DFT results

As3 Mo1 Rb1 Re2 [No. 11]
functional: r²SCAN+rVV10
computed minimum direct band gap: 0.39 eV

Ba2MgPuO6 [Fm-3m]
functional: HSE06
computed minimum direct band gap: 2.72 eV